Compound  Space group  Method  Result
monoclinic Na2PmAcSe4  P2/m, monoclinic  r2SCAN+rVV10  average Na Bader charge 0.86 e; average Pm Bader charge 1.89 e; average Ac Bader charge 1.98 e; average Se Bader charge -1.40 e
hexagonal SrAuGa  P-6m2, hexagonal  r²SCAN  average Sr Bader charge 1.41 e; average Au Bader charge -1.23 e; average Ga Bader charge -0.18 e
orthorhombic La4RhGe3  Pmm2, orthorhombic  r²SCAN  average La Bader charge 1.26 e; average Rh Bader charge -1.31 e; average Ge Bader charge -1.24 e
monoclinic Bi2VSe4  C2/m, monoclinic  r2SCAN+rVV10  average Bi Bader charge 1.14 e; average V Bader charge 1.22 e; average Se Bader charge -0.87 e
trigonal CaGaSn  P3m1, trigonal  r²SCAN  average Ca Bader charge 1.38 e; average Ga Bader charge -0.58 e; average Sn Bader charge -0.80 e
tetragonal CaLa4Te5  I4/mmm, tetragonal  r2SCAN+rVV10  average Ca Bader charge 1.45 e; average La Bader charge 1.50 e; average Te Bader charge -1.49 e
Hf2RuRh  Fm-3m  r²SCAN  average Hf Bader charge 1.58 e; average Ru Bader charge -1.62 e; average Rh Bader charge -1.55 e
monoclinic C16H14F3N5O  P2_1, monoclinic  r2SCAN+rVV10  average C Bader charge 0.44 e; average H Bader charge 0.12 e; average O Bader charge -1.18 e; average N Bader charge -1.10 e; average F Bader charge -0.69 e